USb2O6 in C2/m, sheet, 1 layer by r2SCAN+D3(BJ) => EA 4.16 eV
La2NiRuO6 in P21/c, (010) surface, 8.5 Å film by r2SCAN+rVV10 => EA 4.03 eV
wurtzite CdO, (10-10) face, film 12.6 angstroms in thickness by HSE06 => EA 4.86 eV
HfSnPtSe6 in R3, sheet, 2 layers by rVV10 => EA 5.15 eV
RhGaSe<sub>3</sub> in #11, two-dimensional crystal, 2-layer by rVV10 => EA 4.90 eV
ZnRe<sub>2</sub>O<sub>8</sub> in #164, two-dimensional crystal, 2-layer by r2SCAN+D3(BJ) => EA 4.84 eV
LaYO<sub>4</sub> in #8, (010) face, film 7.9 angstroms in thickness by HISS => EA 0.81 eV
hexagonal YH<sub>3</sub>O<sub>3</sub> in #176, (10-10) face, film 10.8 angstroms in thickness by N12-SX => EA 1.30 eV
ordered HfSe<sub>0.5</sub>Te<sub>1.5</sub> in #6, two-dimensional crystal, 3-layer by HSE06+D3(BJ) (remark: doubtful) => EA 4.75 eV
Tl<sub>2</sub>HgBr<sub>4</sub> in #12, (001) face, film 7.4 angstroms in thickness by BEEF-vdW => EA 3.52 eV
In2AlNAs2 in I-4m2, (100) surface, 4.0 Å film by HSE06 => EA 3.90 eV
Sr<sub>3</sub>CoC<sub>3</sub>N<sub>3</sub> in #176, (0001) face, film 10.7 angstroms in thickness by r2SCAN+rVV10 => EA 1.74 eV
In<sub>3</sub>PAs<sub>2</sub> in #44, (100) face, film 8.5 angstroms in thickness by HSE06 => EA 3.73 eV
CrTi2Te4 in C2/m, (110) surface, 3.6 Å film by HSE06 (remark: doubtful) => EA 4.39 eV
Cs<sub>2</sub>NbSeCl<sub>5</sub> in #107, (100) face, film 10.9 angstroms in thickness by LDA => EA 4.82 eV
ZnAlAsSe in #160, (11-20) face, film 6.0 angstroms in thickness by TASK => EA 3.92 eV